Computed values

formula & symmetry & method & remark & result \\
\hline
hexagonal CoNi6Cu2 & P-6m2 & r²SCAN & - & resistivity–mean free path product along the worst axis 14.2 ×10⁻¹⁶ Ω m²; degree of spin polarization of the current 43 % \\
Sc2Sb & I4/mmm & r²SCAN & - & g(E_F) 0.87 per eV per atom \\
monoclinic Zn2MnCl6 & C2/c & r2SCAN+U+rVV10 & - & E_above_hull 19 meV/atom; mass per unit volume 3.19 g/cm3 \\
tetragonal LaY2InN & P4/mmm & r²SCAN & metallic, and in good metals electrons carry most of the heat & Pugh ratio (K/G) 1.45; longitudinal wave velocity 5.08 km/s; transverse acoustic velocity 3.05 km/s; average sound velocity 3.37 km/s; θ_D 348 K; minimum lattice contribution to the thermal conductivity 0.75 W/(m·K) \\
triclinic C21H44LiN3Si2 & P1 & r2SCAN+rVV10 & - & B_0 9 GPa \\
orthorhombic CaRu2B6 & Immm & r²SCAN & - & ε_2^inter(3 eV) 9.7; ε_2^inter(5 eV) 10 \\
monoclinic potassium hexafluoroyttrate & P21/c & r²SCAN & - & atomic volume 18.5 Å^3/atom \\
orthorhombic MgGaAlO4 & Imma & r²SCAN & - & nearest-neighbour bond length d(Ga–O) 1.85 Å; nearest-neighbour bond length d(Al–O) 1.88 Å; nearest-neighbour bond length d(Mg–O) 2.01 Å \\
monoclinic KCdTiCl6 & C2/c & HSE & - & calculated band gap 2.84 eV \\
monoclinic MgAg5 & C2/m & r²SCAN & - & Fermi-level DOS projected onto Ag 4d orbitals (per eV per Ag atom) 0.036 \\
orthorhombic KRhF5 & Imma & r²SCAN & - & m_e* (DOS) 31 m0; 300 K effective density of conduction-band states N_C 4.4e+21 cm⁻³; splitting between the lowest CB and the next like-spin CB 0.59 eV; effective mass of a hole (m*_h) 7.5 m0; DOS effective mass m*_DOS (holes) 12 m0; 300 K effective density of valence-band states N_V 1e+21 cm⁻³ \\
FrCrP2S7 & C2 & r2SCAN+rVV10 & - & absolute local spin moment on Cr including SOC 2.71 μ_B \\